First-principles data

When NbSi [P213] is calculated with WC (remark: doubtful: it includes the strain energy of another functional's geometry), the energy relative to the Cmcm structure is 103.6 meV/atom.